PBE gives ZrTa2N3 (No. 12) a density of states within about 0.4 eV of the Fermi level of 0.390 states/eV per atom.
PBE predicts that Mg2HgIn2Pb (No. 6) has a density of states within about 0.4 eV of the Fermi level of 0.408 states/eV per atom.
PBEsol predicts that Ta3Mo3C4 (No. 156) has a density of states within about 0.4 eV of the Fermi level of 0.471 states/eV per atom.
GFN1-xTB (tight binding) gives Mo3ReS8 (No. 25) (+0.5% uniaxial strain along [001]) (remark: doubtful: it relaxed to a cell whose proportions differ from the given one's by over 8%) a density of states within about 0.4 eV of the Fermi level of 0.231 states/eV per atom, an energy relative to the unstrained cell of 0.106 meV/atom and a uniaxial stress, positive in tension of 0.518 GPa.
rSCAN predicts that SnSi2C3 (No. 8) has a density of states within about 0.4 eV of the Fermi level of 0.217 states/eV per atom.
LDA gives orthorhombic TiNiSi (No. 62) (-1% biaxial strain in the (001) plane) a density of states within about 0.4 eV of the Fermi level of 0.488 states/eV per atom, an energy relative to the unstrained cell of 2.717 meV/atom and a mean in-plane stress, positive in tension of -3.690 GPa.
WC gives HfWN2 (No. 174) a density of states within about 0.4 eV of the Fermi level of 0.158 states/eV per atom.
PBEsol gives RuNi4Si10 (No. 166) a density of states within about 0.4 eV of the Fermi level of 0.272 states/eV per atom.